T-phase (P42/nmc) HfO₂ (112) film with 8 layers of metal ions and vacuum on both sides, (a, b, c) = (3.6, 3.6, 5.2) Å for indexing, 2:1 F-for-O exchange on both faces, 1 O replaced per face per 36 Å² cell | HSE06 on r2SCAN+rVV10 geometries (remark: not checked against measurements; it may have no barrier to the lower form; only metastable; the k-mesh can miss a band edge) | E_vac − E_CBM(bulk) averaged over both faces 3.69 eV
free-standing wurtzite (P6_3mc) AlN(112̄0) slab with 5 cation layers, bare surfaces | r2SCAN+rVV10 (remark: not checked against measurements; the k-mesh can miss a band edge) | E_vac − E_CBM(bulk) averaged over both faces 1.45 eV
unsupported 10-cation-layer (110) slab cleaved from ferroelectric o-ZrO₂ (Pca21), polar axis ∥ c, adsorbate-free | r2SCAN+rVV10 (remark: not checked against measurements; the k-mesh can miss a band edge) | E_vac − E_CBM(bulk) averaged over both faces 1.73 eV
free-standing (10-10) film of 2 cation layers cut from hexagonal (P-3m1) La2O3, 3.9 x 3.9 x 6.1 Å reference cell for hkl, uncovered surfaces | HSE06 on r2SCAN+rVV10 geometries (remark: not checked against measurements; it may have no barrier to the lower form; only metastable; the k-mesh can miss a band edge) | E_vac − E_CBM(bulk) averaged over both faces 1.27 eV
freestanding Al₂O₃ thin film with (001) surfaces and 6 cation layers derived from the bulk θ structure (C2/m), indexed with a = 11.8 Å, b = 2.9 Å, c = 5.6 Å, clean slab biaxially strained by +2% | one-shot HSE06 on r2SCAN+rVV10 orbitals and geometries (remark: not checked against measurements; the k-mesh can miss a band edge) | E_vac − E_CBM(bulk) averaged over both faces 4.27 eV
a free-standing (001) film of 6 cation layers cut from brookite (Pbca) TiO2, indexed on a 9.2 × 5.4 × 5.1 Å cell, with 2 × (O added as a peroxide) on each face per 50 Å² cell | one-shot HSE06 on r2SCAN+rVV10 orbitals and geometries (remark: not checked against measurements; one-shot gaps come out too wide in this compound; the k-mesh can miss a band edge) | electron affinity (EA) at the higher-vacuum-level face 4.13 eV | electron affinity (E_vac − EC), lower-E_vac surface 4.04 eV | computed electronic band gap (counting any surface states) 3.48 eV
a free-standing (110) film of 4 cation layers cut from tetragonal (P42/nmc) Hf0.5Zr0.5O2, indexed on a 3.6 × 3.6 × 5.2 Å cell, Hf and Zr in alternate planes, with 2 H2O taken up on each face per 26 Å² cell | HSE06 on r2SCAN+rVV10 geometries (remark: not checked against measurements; sensitive to the arrangement of H; the k-mesh can miss a band edge) | E_vac − E_CBM(bulk) averaged over both faces 0.67 eV
a free-standing (001) film of 6 cation layers cut from rutile (P42/mnm) GeO2, bare | HSE06 on r2SCAN+rVV10 geometries (remark: not checked against measurements; the k-mesh can miss a band edge) | E_vac − E_CBM(bulk) averaged over both faces 4.44 eV
free-standing (100) film of 8 cation layers cut from body-centred tetragonal (P42/mnm) ZnO, 5.5 x 5.5 x 3.3 Å reference cell for hkl, uncovered surfaces | r2SCAN+rVV10 (remark: not checked against measurements; the k-mesh can miss a band edge) | E_vac − E_CBM(bulk) averaged over both faces 4.92 eV
free-standing (100) film of 6 cation layers cut from body-centred tetragonal (P42/mnm) GaN, 5.5 x 5.5 x 3.2 Å reference cell for hkl, uncovered surfaces | one-shot HSE06 on r2SCAN+rVV10 orbitals and geometries (remark: not checked against measurements; the k-mesh can miss a band edge) | E_vac − E_CBM(bulk) averaged over both faces 3.33 eV